DFT results

PET-OMat-S (machine-learned potential) run on Nb3ZnPt4 (I4/mmm) finished: VRH shear modulus G = 79.68 GPa, isotropic Young's modulus in the Voigt–Reuss–Hill (VRH) scheme = 211.9 GPa, maximum phonon frequency at Γ (simulation cell) = 229.4 cm^-1, ΔH_mix relative to NbPt (P4/mmm) and ZnPt (P4/mmm) = 130.0 meV/atom, Poisson's ratio νH in the Hill approximation = 0.329, longitudinal sound velocity vl (polycrystalline) = 4.663 km/s
PBEsol run on Ba3SrAsSe2I (Pm) finished: VRH shear modulus G = 20.11 GPa, isotropic Young's modulus in the Voigt–Reuss–Hill (VRH) scheme = 50.69 GPa, maximum phonon frequency at Γ (simulation cell) = 149.4 cm^-1, ΔH_mix relative to Ba4AsSe2I (P2/m) and Sr4AsSe2I (P2/m) = 9.522 meV/atom, Poisson's ratio νH in the Hill approximation = 0.260, longitudinal sound velocity vl (polycrystalline) = 3.530 km/s
PET-OMat-S (machine-learned potential) run on SrRuIrSi2 (I-4m2) finished: VRH shear modulus G = 73.20 GPa, isotropic Young's modulus in the Voigt–Reuss–Hill (VRH) scheme = 174.1 GPa, elastic stiffness coefficient c11 = 239.4 GPa, elastic stiffness coefficient c12 = 84.70 GPa, elastic stiffness coefficient c13 = 44.95 GPa, elastic stiffness coefficient c33 = 102.2 GPa
PET-OMAD-S (machine-learned potential) run on SrIrCuZn (R3m) finished: VRH shear modulus G = 29.67 GPa, isotropic Young's modulus in the Voigt–Reuss–Hill (VRH) scheme = 77.90 GPa, elastic stiffness coefficient c11 = 168.8 GPa, elastic stiffness coefficient c12 = 83.72 GPa, elastic stiffness coefficient c13 = 18.60 GPa, elastic stiffness coefficient c33 = 96.26 GPa
PBEsol run on CdPb2SSe2 (Cmc2_1) finished: VRH shear modulus G = 19.73 GPa, isotropic Young's modulus in the Voigt–Reuss–Hill (VRH) scheme = 50.62 GPa, maximum phonon frequency at Γ (simulation cell) = 244.0 cm^-1, Poisson's ratio νH in the Hill approximation = 0.283, longitudinal sound velocity vl (polycrystalline) = 2.968 km/s, speed of sound (shear waves, polycrystal) = 1.633 km/s
rVV10 run on Ca2SCl2 (P-3m1) finished: VRH shear modulus G = 16.32 GPa, isotropic Young's modulus in the Voigt–Reuss–Hill (VRH) scheme = 41.26 GPa, elastic stiffness coefficient c11 = 69.42 GPa, elastic stiffness coefficient c12 = 21.61 GPa, elastic stiffness coefficient c13 = 18.01 GPa
PET-OMat-S (machine-learned potential) run on Li2SrI4 (C2/m) finished: VRH shear modulus G = 4.42 GPa, isotropic Young's modulus in the Voigt–Reuss–Hill (VRH) scheme = 11.52 GPa, Poisson's ratio νH in the Hill approximation = 0.302, longitudinal sound velocity vl (polycrystalline) = 2.095 km/s, speed of sound (shear waves, polycrystal) = 1.117 km/s, elastic Debye temperature θD = 108.0 K
MACE-MPA-0 (machine-learned potential) run on Nb4Ni4SiGe3 (I4mm) finished: VRH shear modulus G = 75.36 GPa, isotropic Young's modulus in the Voigt–Reuss–Hill (VRH) scheme = 199.3 GPa, maximum phonon frequency at Γ (simulation cell) = 389.4 cm^-1, ΔH_mix relative to NbNiSi (P4/nmm) and NbNiGe (P4/nmm) = 1.067 meV/atom, Poisson's ratio νH in the Hill approximation = 0.322, longitudinal sound velocity vl (polycrystalline) = 5.926 km/s
PBEsol run on BaSr5Si2O10 (Fmm2) finished: VRH shear modulus G = 36.13 GPa, isotropic Young's modulus in the Voigt–Reuss–Hill (VRH) scheme = 93.67 GPa, maximum phonon frequency at Γ (simulation cell) = 916.0 cm^-1, ΔH_mix relative to Ba3SiO5 (I4/mcm) and Sr3SiO5 (I4/mcm) = 20.64 meV/atom, Poisson's ratio νH in the Hill approximation = 0.296, longitudinal sound velocity vl (polycrystalline) = 4.974 km/s
PET-OMat-S (machine-learned potential) run on HgV2O6 (C2/m) finished: VRH shear modulus G = 19.98 GPa, isotropic Young's modulus in the Voigt–Reuss–Hill (VRH) scheme = 51.74 GPa, Poisson's ratio νH in the Hill approximation = 0.294, longitudinal sound velocity vl (polycrystalline) = 3.820 km/s, speed of sound (shear waves, polycrystal) = 2.062 km/s, elastic Debye temperature θD = 274.0 K
MACE-MPA-0 (machine-learned potential) run on LaIr2Al3 (P6/mmm) finished: VRH shear modulus G = 57.62 GPa, isotropic Young's modulus in the Voigt–Reuss–Hill (VRH) scheme = 149.0 GPa, elastic stiffness coefficient c11 = 178.6 GPa, elastic stiffness coefficient c12 = 70.35 GPa, elastic stiffness coefficient c13 = 91.80 GPa, elastic stiffness coefficient c33 = 226.8 GPa
PET-OMat-S (machine-learned potential) run on SrFe2Sb2 (P-3m1) finished: VRH shear modulus G = 8.55 GPa, isotropic Young's modulus in the Voigt–Reuss–Hill (VRH) scheme = 24.18 GPa, elastic stiffness coefficient c11 = 55.10 GPa, elastic stiffness coefficient c12 = 38.30 GPa, elastic stiffness coefficient c13 = 42.10 GPa, elastic stiffness coefficient c33 = 82.40 GPa
PET-OMat-S (machine-learned potential) run on HfNiPb (F-43m) finished: VRH shear modulus G = 65.78 GPa, isotropic Young's modulus in the Voigt–Reuss–Hill (VRH) scheme = 166.6 GPa, elastic stiffness coefficient c11 = 221.5 GPa, elastic stiffness coefficient c12 = 67.27 GPa, elastic stiffness coefficient c44 = 59.15 GPa, Poisson's ratio νH in the Hill approximation = 0.266
PET-OMAD-S (machine-learned potential) run on CaAg3Si2 (Cmmm) finished: VRH shear modulus G = 34.98 GPa, isotropic Young's modulus in the Voigt–Reuss–Hill (VRH) scheme = 92.43 GPa, Poisson's ratio νH in the Hill approximation = 0.321, longitudinal sound velocity vl (polycrystalline) = 4.545 km/s, speed of sound (shear waves, polycrystal) = 2.332 km/s, elastic Debye temperature θD = 296.4 K
PET-OMAD-S (machine-learned potential) run on Mg4S2SeTe (Cm) finished: VRH shear modulus G = 39.54 GPa, isotropic Young's modulus in the Voigt–Reuss–Hill (VRH) scheme = 97.71 GPa, Poisson's ratio νH in the Hill approximation = 0.236, longitudinal sound velocity vl (polycrystalline) = 5.496 km/s, speed of sound (shear waves, polycrystal) = 3.232 km/s, elastic Debye temperature θD = 391.8 K
PET-OMat-S (machine-learned potential) run on LiCuH (P4/mmm) (remark: doubtful: it relaxed to a cell whose proportions differ from the given one's by over 8%) finished: VRH shear modulus G = 29.69 GPa, isotropic Young's modulus in the Voigt–Reuss–Hill (VRH) scheme = 77.69 GPa, elastic stiffness coefficient c11 = 113.8 GPa, elastic stiffness coefficient c12 = 84.78 GPa, elastic stiffness coefficient c13 = 42.40 GPa, elastic stiffness coefficient c33 = 76.33 GPa